(0001) surface of β-Si3N4 terminated by NH2 (6.0 nm⁻²) and NH (6.0 nm⁻²), etch step (*N)2(*NH)SiCl + HCl(g) + H2O(g) → (*N)(*NH)SiCl2 + *NH + H2O(g) (HCl breaking the Si-N back bond (to *N), with H2O as the proton's relay), 1.50 nm² surface cell | r²SCAN+rVV10 | interatomic distance between the newly bonded Si and Cl atoms in the product 2.35 Å | interatomic distance between the newly bonded N and H atoms in the product 1.01 Å